In4S3Se in P3m1, trigonal was studied in PBE+D3(BJ), where its mean electron mass equals 0.12 m_e.

GeSiO4 in P2 (-1.5% uniaxial strain along [001], other dimensions held) was studied in mBJ, where its mean electron mass equals 0.63 m_e.